We ran harmonic transition-state theory on RPBE//rev-vdW-DF2 on the reaction Ru(C2H5)Cp(CO)2* → Ru(C2H4)Cp(CO)2* + H* on Ru(0001) precovered with 7.5 NH per nm² (simulation cell of 1.59 nm² in the surface plane) (remark: may be too fast, as any rise to the separated fragments isn't counted; the reactant is unbound in this method, so this means little) and found that its base-10 logarithm of the forward reaction rate constant in s⁻¹ at 200 °C is -0.6, its base-10 logarithm of the forward reaction rate constant in s⁻¹ at 300 °C is 1.5 and its base-10 logarithm of the forward reaction rate constant in s⁻¹ at 400 °C is 3.1.

When the reaction Ti(N(CH3)2)2Cl2* → Ti(N(CH3)2)Cl2* + N(CH3)2* on Si-terminated C54-TiSi2(111) is calculated with harmonic transition-state theory on rev-vdW-DF2 (remark: this method missed its lab check on barriers), the base-10 logarithm of the forward reaction rate constant in s⁻¹ at 200 °C is 10.2, the base-10 logarithm of the forward reaction rate constant in s⁻¹ at 300 °C is 10.8, the base-10 logarithm of the forward reaction rate constant in s⁻¹ at 400 °C is 11.2, the log10 of the backward rate constant in site⁻¹ s⁻¹ at 300 °C and unit coverages is 9.1 and the reactive sticking coefficient at 300 °C (log10) is 0.0.

When Hf(NH2)Cl* → HfCl* + NH2* on Hf/N-terminated HfN(100) is calculated with harmonic transition-state theory on RPBE//rev-vdW-DF2 (remark: the program warned about an electronic state), the base-10 logarithm of the forward reaction rate constant in s⁻¹ at 200 °C is -3.9, the base-10 logarithm of the forward reaction rate constant in s⁻¹ at 300 °C is -1.0, the base-10 logarithm of the forward reaction rate constant in s⁻¹ at 400 °C is 1.1 and the log10 of the backward rate constant in site⁻¹ s⁻¹ at 300 °C and unit coverages is 11.5.

We ran harmonic transition-state theory on rev-vdW-DF2 on the decomposition of adsorbed SiCl3N(C(CH3)(NCH3))(CH3) to adsorbed SiCl2N(C(CH3)(NCH3))(CH3) and an adsorbed chlorine atom on the silicon-terminated (111) surface of NiSi2 (remark: this method missed its lab check on barriers; a lower, chelated state may have been missed; the saddle is mainly another motion than the bond's breaking) and found that its base-10 logarithm of the forward reaction rate constant in s⁻¹ at 200 °C is 9.4, its base-10 logarithm of the forward reaction rate constant in s⁻¹ at 300 °C is 9.9 and its base-10 logarithm of the forward reaction rate constant in s⁻¹ at 400 °C is 10.2.

When the reaction Mo((CH3)3CN)2(NH)* → Mo((CH3)3CN)2N* + H* on Mo/N-terminated β-Mo2N(001) is calculated with harmonic transition-state theory on optB88-vdW//rev-vdW-DF2 (remark: the same calculation in rev-vdW-DF2 missed its lab check on barriers; the program warned about an electronic state), the base-10 logarithm of the forward reaction rate constant in s⁻¹ at 200 °C is 2.0, the base-10 logarithm of the forward reaction rate constant in s⁻¹ at 300 °C is 4.0, the base-10 logarithm of the forward reaction rate constant in s⁻¹ at 400 °C is 5.3 and the log10 of the backward rate constant in site⁻¹ s⁻¹ at 300 °C and unit coverages is 4.8.

When CH3NH2(a) → CH3NH(a) + H(a) on the Cu(111) facet is calculated with harmonic transition-state theory on RPBE//rev-vdW-DF2, the base-10 logarithm of the forward reaction rate constant in s⁻¹ at 200 °C is -3.3, the base-10 logarithm of the forward reaction rate constant in s⁻¹ at 300 °C is -0.5, the base-10 logarithm of the forward reaction rate constant in s⁻¹ at 400 °C is 1.5, the log10 of the backward rate constant in site⁻¹ s⁻¹ at 300 °C and unit coverages is 5.7 and the reactive sticking coefficient at 300 °C (log10) is -15.6.

When N(CH3)2* + SiI3* formation from SiI3N(CH3)2* on the (210) plane of TiSi with a terminating Si layer (unit cell edges b < c < a) is calculated with harmonic transition-state theory on rev-vdW-DF2 (remark: this method missed its lab check on barriers; only an estimate, as no saddle converged; further bonds break past the saddle), the base-10 logarithm of the forward reaction rate constant in s⁻¹ at 200 °C is 6.6, the base-10 logarithm of the forward reaction rate constant in s⁻¹ at 300 °C is 7.7, the base-10 logarithm of the forward reaction rate constant in s⁻¹ at 400 °C is 8.4 and the reactive sticking coefficient at 300 °C (log10) is -0.1.

We ran harmonic transition-state theory on RPBE//rev-vdW-DF2 on Br* + HI* → I* + HBr* on Mo(110) and found that its log10 of the forward reaction rate per site in s⁻¹ at unit coverages and 200 °C is 10.4, its log10 of the forward reaction rate per site in s⁻¹ at unit coverages and 300 °C is 10.7, its log10 of the forward reaction rate per site in s⁻¹ at unit coverages and 400 °C is 11.0 and its log10 of the backward rate constant in site⁻¹ s⁻¹ at 300 °C and unit coverages is 11.5.